First-principles data

| Compound | Space group | System | Theory | Total magnetic moment per cell [μ_B] | Maximum spin magnetic moment on a single atom [μ_B] |
|---|---|---|---|---|---|
| CsNaHgS2 | Cmme, no. 67 | substitutional In on the Hg site, 1 of 6 replaced | r2SCAN+rVV10 | 1 | 0.167 |